Computed values

wurtzite CoO(0001) with 5.7 bridging OH per nm² (a model of cobalt's native oxide), reaction O-H* + HfCl4 → O-HfCl3* + HCl at a full inhibitor layer of acetic acid (bound by AcOH + OH* → C2H3O2* + H2O; 5.7 per nm²), less one molecule per cell,, 1.40 nm² cell, gas at 10 Pa by transition-state theory on r2SCAN+rVV10 (remark: not checked against measurements; from a constrained structure, not a true saddle; the products lie above the transition state; with estimated vibrations) → log10 of the site-normalised net rate (s⁻¹) at 150 °C, parallel reactions not considered -1.4, log10 of the site-normalised net rate (s⁻¹) at 250 °C, parallel reactions not considered 1.9, log10 of the site-normalised net rate (s⁻¹) at 350 °C, parallel reactions not considered 3.8